With PBEsol, we obtain for Ru2CoNi2Al5 (P4/mmm) a volume of 12.3 Å³/atom.
Calculations on ordered In0.5Ga0.5Sb (P3m1) with MACE-MPA-0 (machine-learned potential) yield a volume of 32.9 Å³/atom.
Calculations on UMn4P2 (P42/mnm) with PET-OMat-S (machine-learned potential) yield a volume of 12.9 Å³/atom.
With r²SCAN, we obtain for BaPd4B (Pnma) a volume of 17.4 Å³/atom.
With r²SCAN, we obtain for HfNbTi3C5 (I4mm) a volume of 10.9 Å³/atom.
Calculations on HfZrMo4O16 (C2) with r²SCAN yield a volume of 12.9 Å³/atom.
With PET-MAD-S 1.6 (machine-learned potential), we obtain for MgSc3Ru2 (P4/mmm) a volume of 18.9 Å³/atom.
With HSE06, we obtain for CaNb2Ir2 (I4/mmm) a volume of 20.4 Å³/atom.